Computed values

WN in Pm-3m, interstitial carbon diffusion, the diffusing carbon pushes a host nitrogen atom off its site and takes its place along the way / r2SCAN+rVV10 + harmonic transition-state theory on rescaled r2SCAN geometries and vibrations (remark: not checked against measurements; a lower path may have been missed; reaching this path from the most stable site may cost more) / log10 of the diffusivity in m²/s (100 °C): -83.0 / log10 of the diffusivity in m²/s (400 °C): -48.3 / log10 of the diffusivity in m²/s (800 °C): -32.1 / activation energy of diffusion (Arrhenius slope at 400 °C): 5.77 eV / log10 of the diffusion prefactor D0 in m²/s (400 °C): -5.0